Calculated properties

Formula & Symmetry & System & Functional & Remark & Substitution energy [eV] \\
\hline
triclinic IrPtNi$_{4}$Al$_{6}$ & #1 & Hg on the Al site (site 4 of 6), sublattice concentration 1/18 & DFT (r2SCAN) & - & 2.51 \\
Nb3Au & Pm-3n & Sc substituting for Au, 1 in 8 & BEEF-vdW & doubtful: it includes the strain energy of another functional's geometry & 0.65 \\
orthorhombic BaCa$_{2}$Au$_{2}$ & #36 & Sr on the Ba site, sublattice concentration 1/6 & hybrid DFT (HSE06) & - & 0.01 \\
Zr4SnS8 & R-3m & Ta substituting for Zr (site 1 of 2), 1 in 8 & hybrid DFT (HSE06) & - & 2.36 \\
TaSn2PtSe8 & P3m1 & P substituting for Se (site 5 of 8), 1 in 32 & vdW-DF-cx & doubtful: it includes the strain energy of another functional's geometry & 0.68 \\
MnIn2GeO6 & R3 & Sb substituting for Mn, 1 in 4 & hybrid DFT (HSE06) & doubtful: it includes the strain energy of another functional's geometry & 4.72 \\
ZrNi2Si2 & I4/mmm & Zn substituting for Si, 1 in 10 & hybrid DFT (HSE06) & - & 1.95 \\
monoclinic Hg$_{2}$Mo$_{2}$O$_{7}$ & #13 & Cd on the Hg site, sublattice concentration 1/8 & DFT (r2SCAN) & - & -0.88 \\